Computed values

1. ordered Ge0.5Si0.5P (Cm, No. 8), under biaxial strain of +1.5% in the (010) plane: DFT (PBEsol) longest Si bond length in the first coordination shell 2.445 Å, ε_⊥ (normal to the (010) plane) -0.536 %
2. ordered MnS0.5Se0.5 (P3m1, No. 156): SevenNet-0 (machine-learned potential) (remark: not the ground state) volume 24 Å^3/atom
3. hexagonal CsMgCl3 (P63/mmc), -0.75% uniaxial strain along [0001]: DFT-LDA m_e* 0.34 m_0
4. GeSi5C6 (P3m1, No. 156): GFN1-xTB (tight binding) volume 11 Å^3/atom
5. Y2IrNi (Fm-3m): DFT (PBEsol) volume 19 Å^3/atom
6. InGe2SbS5, sheet, +2.4% biaxial strain in its plane: DFT (PBE) strain-induced change in total energy 9.107 meV atom⁻¹, average in-plane stress (tensile positive) 4.019 N/m
7. Bi4S3Te3 (C2/m), at 3 GPa: MACE-MPA-0+D3(BJ) (machine-learned potential) volume 29 Å^3/atom
8. ScAl3O6 (R3, No. 146): SevenNet-l3i5+D3(BJ) (machine-learned potential) volume 9 Å^3/atom
9. ordered Sn0.5Ge0.5C (Cm, No. 8), under biaxial strain of +1% in the (001) plane: PET-MAD-S 1.6 (machine-learned potential) strain-induced change in total energy 3.462 meV atom⁻¹, average in-plane stress (tensile positive) 3.884 GPa
10. ordered GeS0.5Te0.5 (Pm, No. 6), under biaxial strain of +1.6% in the (001) plane: DFT-LDA (remark: doubtful: the gap is so narrow that the bands may be crossed or inverted) calculated smallest direct gap 0.228 eV
11. TiNbGe2Si2 (C2, No. 5): DFT (PBE) density of states within about 0.2 eV of the Fermi energy 0.296 states/eV per atom
12. ZrTaCN (P4/mmm, No. 123): PET-MAD-S 1.6 (machine-learned potential) formation energy from the elements -1.1 eV/atom
13. anatase TiO2 (I41/amd), +1.6% biaxial strain in the (100) plane, other dimensions held: GFN1-xTB (tight binding) (remark: doubtful) directionally averaged hole effective mass (harmonic mean) 1.198 m_0; vs lab value: unstrained TiO2 (anatase, I41/amd): hole mass = 0.8 m_e
14. Pt4SSe5Te2 (P3m1, No. 156): DFT (PBE) (remark: doubtful: it includes the strain energy of another functional's geometry) formation energy from the elements -0.3 eV/atom
15. iron monoarsenide (P6_3/mmc, No. 194): vdW-DF2 (remark: doubtful) formation energy from the elements 0.2 eV/atom; vs lab value: FeAs (westerveldite, Pnma): formation enthalpy = -43.51 kJ/mol, or -0.2255 eV/atom (298.15 K)
16. Pb2SSe (P-4m2): LAK m_e* 0.44 m_0